1. monoclinic Sr₃Eu₃Mg₂Si₄O₁₆ (space group P2/c): r2SCAN meta-GGA (remark: the magnetic order is undecided) maximum atomic magnetic moment μ_max 6.79 μ_B, saturation magnetisation μ_0M_s 0.69 T, energy change from FM to the most stable non-FM ordering 0.0 meV per magnetic atom